amorphous Ga-Zn-O with Ga:Zn = 1:1, Zn atom (with a share of the trapped electrons; neighbours O at 1.92, 2.04 and 2.37 Å; nearest metal Ga at 2.51 Å; 3.38 Å from the defect) at interstitial H (charge -1; as a hydroxyl; nearest metals Zn at 2.5 Å, Ga at 2.5 Å, Zn at 2.5 Å, Ga at 2.6 Å and Ga at 3.0 Å) by r2SCAN ΔSCF (remark: not checked against measurements; a learned potential made the glass; metals trap two of the electrons; includes a lasting rearrangement of the glass; without the cell's charged background, about 0.2 eV higher per unit of positive charge) → Zn 2p chemical shift in binding energy, referenced to the average of all Zn sites in the defect-free film -0.01 eV
amorphous In-Zn-O with In:Zn = 1:5, Zn atom (with a share of the trapped electrons; neighbours O at 1.95, 1.95 and 2.07 Å; nearest metal In at 2.68 Å; 1.95 Å from the defect) at an O vacancy (charge 0; the missing O was bonded to 2 In and 2 Zn; nearest metals In at 1.2 Å, Zn at 2.0 Å, In at 2.5 Å, Zn at 2.7 Å and Zn at 3.6 Å) by r2SCAN ΔSCF (remark: not checked against measurements; a learned potential made the glass) → Zn 2p chemical shift in binding energy, referenced to the average of all Zn sites in the defect-free film -0.01 eV
a-InGaZnO₄, Zn atom (with a share of the trapped electrons; neighbours O at 1.98 and 2.19 Å; H at 1.70 Å; nearest metal Ga at 2.51 Å; 1.42 Å from the defect) at an O vacancy with one H 2.1 Å away (charge -1; as H on metal; the missing O was bonded to 1 Ga and 2 Zn; the metals nearest to the vacant site are Zn at 1.4 Å, Ga at 1.6 Å, Zn at 2.8 Å, Zn at 3.4 Å and Zn at 3.6 Å) by r2SCAN ΔSCF (remark: not checked against measurements; a learned potential made the glass; metals trap two of the electrons, and in HSE06 such forms are almost never as stable as charge +1; without the cell's charged background, about 0.2 eV higher per unit of positive charge) → Zn 2p chemical shift in binding energy, referenced to the average of all Zn sites in the defect-free film -0.07 eV